compound & space group & system & method & remark & result \\
\hline
Rb2LaOsO6 & Fm-3m & - & PBEsol & - & lowest optical phonon frequency at Γ (imaginary shown as negative) 96.35 1/cm \\
Mg2Al2Se3Te2 & P-3m1 & atomically thin sheet, 1-layer & HSE06+D3 & - & ionization potential (IP) 5.62 eV \\
Sc4Zn3Si & R-3m & - & r2SCAN & - & cell parameter a 4.677 Å; c 22.97 Å; density 4.626 g/cm^3; avg. NN distance r_NN 2.813 Å; closest atom–atom distance 2.774 Å \\
Sb3AsS6 & - & Se_S (site 4 of 6) in a sheet, 1 out of 18 & TASK & doubtful & ionization potential (IP) 5.46 eV \\
Na10AsPO8Te2 & P-4m2 & - & r2SCAN & - & mean atomic volume 19.4 Å³ per atom \\
Ti5Sb3 & I4/mcm & (101) surface, 12.0 Å thick & LDA & - & computed band gap 0.00 eV \\
V2WSi6 & C222 & (001) surface, 12.7 Å thick & optB86b-vdW & doubtful: it includes the strain energy of another functional's geometry & surface energy σ 2.39 J/m^2 \\
TiNiAl5 & Cm & - & mBEEF & - & electronic density of states near the Fermi level (within about 0.4 eV) 0.563 states/eV per atom \\
dipotassium polonide & Fm-3m & - & PBEsol & - & electron effective mass m* 0.24 m₀ \\
Fe2IrRh6 & C2/m & (001) surface, 12.9 Å thick & r2SCAN & - & surface energy σ 2.21 J/m^2 \\
LuScS2Br2 & Pmm2 & - & r2SCAN & doubtful: it includes the strain energy of another functional's geometry & E_f -2.24 eV per atom \\
BaPdCuGa & R3m & - & PBEsol & - & E_f -0.44 eV per atom \\